First-principles data

[r²SCAN] amorphous ternary oxide containing indium and zinc in a mole ratio of 1 to 1, In atom (neighbours O at 2.02, 2.12, 2.13, 2.17 and 2.23 Å; nearest metal In at 3.22 Å; 2.8 Å from the defect) at interstitial H (charge +1; as a hydroxyl; nearest metals In at 2.6 Å, In at 2.6 Å, In at 2.7 Å, In at 2.8 Å and In at 2.8 Å) (remark: not checked against measurements; a learned potential made the glass; includes a lasting rearrangement of the glass; without the cell's charged background, about 0.2 eV higher per unit of positive charge; with the core hole its sign may differ): In 1s binding energy shift without final-state effects, relative to the In average in the defect-free film = 0.18 eV, In 1s binding energy shift in the initial-state approximation, relative to the same atom without the defect = -0.38 eV